quartz (SiO₂) in P3₁21, (0001) slab, 7.3 Å film by DFT-PBE -> VBM depth below vacuum 8.23 eV; vs lab value: SiO2 (amorphous): ionisation energy = 9.4 eV
tetragonal TiNbO₄ in I-4m2, (100) slab, 5.9 Å film by DFT-PBEsol -> magnetic moment 0.06 Bohr magnetons per atom